First-principles data

We ran PBEsol ΔSCF on r²SCAN+rVV10 geometries on a surface Hf atom (bonded to 6 O, and to Cl of the adsorbate; 1.3 Å below the adsorbate-free surface's top heavy atom; one of 4 alike) beside reacted SiMeCl3 (split into CH3Cl2Si (on Hf and O) and Cl (on Hf)) on clean m-HfO2(-111) (surface coverage 0.76 nm⁻²) (remark: its lab check passed, but had no case like this; its calibration, in a metal, may not carry over; other products may be lower; less sure for a transition metal in a compound) and found that its core-level Hf 4f7/2 binding energy (from the vacuum level of the adsorbate-free surface, calibrated to one measured line) is 21.37 eV.